Simulation summary

Formula; Symmetry; System; Theory; Remark; Result; experimental value
LiNbO3-type lithium tantalate; -; Fe_Li center, 1 in 8; HSE; doubtful: the moment doesn't fit the electron count, so bands are partly filled on this k-mesh; "computed maximum gap around the Fermi energy 2.959 eV; computed E_gap (HOMO-LUMO) 0.000 eV; net spin magnetization integrated over the cell 3.5 μB; largest atomic spin magnetic moment 3.582 μB"; undoped LiTaO3 (R3c): band gap = 4.7 eV
palladium selenite; -; P_O center (3-fold site) in a sheet, 1 in 18; HSE; doubtful: it relaxed to a cell whose proportions differ from the given one's by over 8%; "computed maximum gap around the Fermi energy 2.184 eV; computed E_gap (HOMO-LUMO) 2.184 eV; net spin magnetization integrated over the cell 1 μB; largest atomic spin magnetic moment 0.163 μB"; -
ordered In0.25Ga0.75As0.75Sb0.25; Pm; neutral Sb_As center (next to 3 Ga and 1 In), 32-atom cell; HSE; -; "computed maximum gap around the Fermi energy 0.230 eV; computed E_gap (HOMO-LUMO) 0.230 eV"; -
Bi1 Li2 Te4 Y1; P2/m; Sn_Bi center, 1 in 4; HSE; -; "computed maximum gap around the Fermi energy 1.150 eV; computed E_gap (HOMO-LUMO) 0.000 eV"; -
ordered In0.125Ga0.875P0.75Sb0.25; Pm; -; GGA-PBEsol; -; "computed maximum gap around the Fermi energy 0.339 eV; computed E_gap (HOMO-LUMO) 0.339 eV"; -
B1 F1 N2 Sr2; Pnma; Na_Sr center (9-fold site), 1 in 16; r²SCAN+D4; doubtful: the moment doesn't fit the electron count, so bands are partly filled on this k-mesh; "computed maximum gap around the Fermi energy 3.012 eV; computed E_gap (HOMO-LUMO) 0.000 eV"; -
ordered WS1.5Se0.5; P3m1; neutral Va_Se center, 24-atom cell; HSE06@PBE; -; "computed maximum gap around the Fermi energy 0.987 eV; computed E_gap (HOMO-LUMO) 0.987 eV"; -
In7 N1 P6; Cm; As_P center (site 3 of 3), 1 in 12; PBE0+SOC; -; "computed maximum gap around the Fermi energy 1.055 eV; computed E_gap (HOMO-LUMO) 1.055 eV"; -
ordered ZnS0.6Te0.4; Cm; neutral Te_S center (site 1 of 3), 30-atom cell; GAM; -; "computed maximum gap around the Fermi energy 0.634 eV; computed E_gap (HOMO-LUMO) 0.634 eV"; -
cesium magnesium tribromide; P63/mmc; neutral Va_Mg center, 30-atom cell; PBE0; -; "computed maximum gap around the Fermi energy 3.946 eV; computed E_gap (HOMO-LUMO) 1.961 eV; net spin magnetization integrated over the cell 2 μB; largest atomic spin magnetic moment 0.212 μB"; -
Ca1 Cs1 F2 H1; P4/mmm; -; r²SCAN0; -; "computed maximum gap around the Fermi energy 6.618 eV; computed E_gap (HOMO-LUMO) 6.618 eV"; -
Ge1 S1 Se1; -; two-dimensional structure; HSE; -; "computed maximum gap around the Fermi energy 1.477 eV; computed E_gap (HOMO-LUMO) 1.477 eV"; -